compound; space group; system; theory; remark; result
TaSn2S5Se; -; neutral tin monovacancy in a sheet, 36 atoms/cell; GGA-PBE; -; density of states within about 0.4 eV of the Fermi level 0.142 states/eV per atom
MnP-type platinum monosilicide; -; silicon-site tin, 25% Sn-doped; r²SCAN; -; density of states within about 0.4 eV of the Fermi level 0.249 states/eV per atom
Mo4AlCrN6; R3, #146; -; GGA-PBEsol; -; density of states within about 0.4 eV of the Fermi level 0.392 states/eV per atom
TiGeSi; Imm2, #44; -; r²SCAN; -; density of states within about 0.4 eV of the Fermi level 0.491 states/eV per atom
ordered Ge0.25Si0.75; R-3, #148; neutral silicon monovacancy, 32 atoms/cell; GGA-PBE; -; density of states within about 0.4 eV of the Fermi level 0.192 states/eV per atom
TaSiC2; R3m; Al substituting for Si, 1 in 7; WC; -; density of states within about 0.4 eV of the Fermi level 0.330 states/eV per atom
B1 hafnium(III) nitride; -; neutral oxygen interstitial, 32 atoms/cell; r²SCAN; -; density of states within about 0.4 eV of the Fermi level 0.290 states/eV per atom
TiTaRu2; Fm-3m, #225; neutral hydrogen interstitial, 32 atoms/cell; r²SCAN; doubtful; density of states within about 0.4 eV of the Fermi level 0.642 states/eV per atom
MoVS4; P-6m2, #187; sulfur-site arsenic (next to 3 V), on 1 of 16 sublattice sites; PBE+D3(BJ); -; "density of states within about 0.4 eV of the Fermi level 0.376 states/eV per atom; spin polarisation near the Fermi level -6.48 %; net spin moment of the cell 2.876 μB; largest spin moment on one atom 0.651 μB"
NbWSe3Te; P3m1; -; optB88-vdW; doubtful: the average over energy may be far from the value at the Fermi level itself, and can even change the other way; density of states within about 0.4 eV of the Fermi level 0.478 states/eV per atom
MoReS3Se; Pm, #6; sulfur-site chlorine (site 3 of 6), 8.33% Cl-doped; PBE+D3(BJ); doubtful: the cells may differ in a second way, such as a distortion that only some of them made, so their differences needn't come from the stated change; density of states within about 0.4 eV of the Fermi level 0.345 states/eV per atom
TiFeSb; F-43m, #216; -; GGA-PBEsol; -; "density of states within about 0.4 eV of the Fermi level 0.963 states/eV per atom; spin polarisation near the Fermi level -57.83 %; largest spin moment on one atom 1.109 μB"
ZrWAl6; C2/m; Sn substituting for Al (next to 8 Al, 2 W and 2 Zr), under +1% of biaxial strain in the (001) plane ({101} on the underlying tetragonal axes), 8.33% Sn; LDA; -; density of states within about 0.4 eV of the Fermi level 0.283 states/eV per atom
Ga3Al3N5P; P3m1, #156; -; GGA-PBEsol; -; density of states within about 0.4 eV of the Fermi level 0.067 states/eV per atom
Au2Na; Fd-3m; neutral Au vacancy, 24-atom cell; r²SCAN; -; density of states within about 0.4 eV of the Fermi level 0.251 states/eV per atom
delta-molybdenum mononitride; P63mc, #186; molybdenum-site tungsten (site 2 of 2), 12.5% W-doped; GGA-PBEsol; -; density of states within about 0.4 eV of the Fermi level 0.404 states/eV per atom
HfSeTe; -; hafnium-site niobium in a sheet, 25% Nb-doped; LDA; -; density of states within about 0.4 eV of the Fermi level 0.370 states/eV per atom
PdTaNbSe6; Cm; Sb substituting for Se (site 1 of 6), 1 in 30; r2SCAN+rVV10; -; density of states within about 0.4 eV of the Fermi level 0.238 states/eV per atom
ordered Ge0.4Sn0.6; C2/m, #12; neutral germanium-on-tin antisite (next to 3 Ge and 1 Sn), 30 atoms/cell; r²SCAN; -; density of states within about 0.4 eV of the Fermi level 0.062 states/eV per atom
(010)-oriented 1T'-tantalum(IV) telluride surface; -; 5.4 Å slab; GGA-PBE; doubtful; density of states within about 0.4 eV of the Fermi level 0.500 states/eV per atom
Au5CuSn6; P-3m1, #164; neutral gold monovacancy (site 2 of 3), 36 atoms/cell; GGA-PBE; -; density of states within about 0.4 eV of the Fermi level 0.344 states/eV per atom
Y3ScCu4; Im-3m, #229; -; r²SCAN; -; "density of states within about 0.4 eV of the Fermi level 0.639 states/eV per atom; shear modulus (Hill average) 37.20 GPa; Young's modulus (Hill average) 96.39 GPa; highest zone-centre vibration of the computed cell 176.4 cm⁻¹; Poisson's ratio (Hill average) 0.295; longitudinal speed of sound in a polycrystal 4.651 km/s"
Pt3PdSi4; Pm, #6; -; GGA-PBE; -; density of states within about 0.4 eV of the Fermi level 0.246 states/eV per atom
La4Ag8MgIn3; Pm-3m, #221; -; GGA-PBE; -; "density of states within about 0.4 eV of the Fermi level 0.554 states/eV per atom; highest zone-centre vibration of the computed cell 175.6 cm⁻¹"